compound & space group & method & theoretical bandgap [eV] \\
\hline
MgThS3 & Cmcm & HSE06 & 1.89 \\
tetragonal Zn$_{4}$BAsO$_{4}$ & I$\bar{4}$ & HSE06 & 1.84 \\
cubic RuTc$_{3}$ & Pm$\bar{3}$m & r2SCAN & 0.00 \\
rhombohedral NaGeP & R3m & r2SCAN+rVV10 & 0.71 \\